First-principles data

Pb$_{5}$Sn$_{2}$Te$_{7}$ (Immm) by PET-MAD-S 1.6 (machine-learned potential) (remark: without LO-TO splitting) => highest-frequency Γ mode without LO–TO splitting 125 1/cm